Computed values

- monoclinic Hf2NbSe6 (C2/m, #12): rev-vdW-DF2 density of states within about 0.2 eV of the Fermi level 0.374 states/eV per atom
- orthorhombic Hf3Si4Ta3 (Amm2, #38), +2% strain along the [100] axis, no transverse cell relaxation: r²SCAN density of states within about 0.2 eV of the Fermi level 0.288 states/eV per atom, energy relative to the unstrained cell 5.415 meV/atom, uniaxial stress, positive in tension 5.263 GPa